Simulation summary

## Zn2PuLaAs2O2 [P4mm, #99]
r2SCAN shifted to the HSE06 gap results
calculated onset above band gap: 0.19 eV
onset of direct absorption at 10 per μm: 2.55 eV
direct absorption at 589 nm: 6.2 per μm
efficiency of an ideal solar cell 0.5 μm thick by direct absorption: 28.2 %

## BP (boron phosphide) [R-3m, #166]
r2SCAN shifted to the HSE06 gap results
calculated onset above band gap: 2.03 eV
onset of direct absorption at 10 per μm: 4.06 eV
direct absorption at 589 nm: 0.00 per μm
efficiency of an ideal solar cell 0.5 μm thick by direct absorption: 0.5 %

## Rb2Ni2PtS4 [Fmmm]
r2SCAN shifted to the HSE06 gap results
calculated onset above band gap: 0.14 eV
onset of direct absorption at 10 per μm: 2.49 eV
direct absorption at 589 nm: 0.00 per μm
efficiency of an ideal solar cell 0.5 μm thick by direct absorption: 13.8 %

## GeS (germanium monosulfide) [R3m, #160]
r2SCAN+rVV10 shifted to the HSE06 gap results
calculated onset above band gap: 0.15 eV
onset of direct absorption at 10 per μm: 1.51 eV
direct absorption at 589 nm: 33 per μm
efficiency of an ideal solar cell 0.5 μm thick by direct absorption: 17.8 %

## Np3Se5 [Pnma, #62]
r2SCAN shifted to the HSE06 gap results
calculated onset above band gap: 0.07 eV
onset of direct absorption at 10 per μm: 1.54 eV
direct absorption at 589 nm: 19 per μm
efficiency of an ideal solar cell 0.5 μm thick by direct absorption: 30.1 %

## K2Er2PaS6 [C2/m]
r2SCAN+rVV10 shifted to the HSE06 gap results
remark: 4f levels left out
calculated onset above band gap: 0.04 eV
onset of direct absorption at 10 per μm: 4.73 eV
direct absorption at 589 nm: 4.3 per μm
efficiency of an ideal solar cell 0.5 μm thick by direct absorption: 18.5 %

## C14H10Cl2Cu2N4 [P21/c, #14]
r2SCAN+rVV10 shifted to the HSE06 gap results
calculated onset above band gap: 0.04 eV
onset of direct absorption at 10 per μm: 1.80 eV
direct absorption at 589 nm: 27 per μm
efficiency of an ideal solar cell 0.5 μm thick by direct absorption: 27.4 %

## ScDy3Li4S8 [R-3m, #166]
r2SCAN shifted to the HSE06 gap results
remark: 4f levels left out
calculated onset above band gap: 0.92 eV
onset of direct absorption at 10 per μm: 3.82 eV
direct absorption at 589 nm: 0.00 per μm
efficiency of an ideal solar cell 0.5 μm thick by direct absorption: 1.4 %

## AgSe2Cl [P21/c]
r2SCAN+rVV10 shifted to the HSE06 gap results
calculated onset above band gap: 0.17 eV
onset of direct absorption at 10 per μm: 2.75 eV
direct absorption at 589 nm: 0.00 per μm
efficiency of an ideal solar cell 0.5 μm thick by direct absorption: 13.0 %

## V2FeO6 [C2/c, #15]
r2SCAN+U shifted to the HSE06 gap results
calculated onset above band gap: 0.06 eV
onset of direct absorption at 10 per μm: 1.96 eV
direct absorption at 589 nm: 10 per μm
efficiency of an ideal solar cell 0.5 μm thick by direct absorption: 22.8 %

## TcLiCsI6 [P312, #149]
r2SCAN+rVV10 shifted to the HSE06 gap results
calculated onset above band gap: 0.02 eV
onset of direct absorption at 10 per μm: 2.15 eV
direct absorption at 589 nm: 6.7 per μm
efficiency of an ideal solar cell 0.5 μm thick by direct absorption: 21.7 %

## Cs2PuCl6 (dicesium plutonium hexachloride) [P-3m1, #164]
r2SCAN+rVV10 shifted to the HSE06 gap results
calculated onset above band gap: 0.14 eV
onset of direct absorption at 10 per μm: 4.98 eV
direct absorption at 589 nm: 0.00 per μm
efficiency of an ideal solar cell 0.5 μm thick by direct absorption: 4.9 %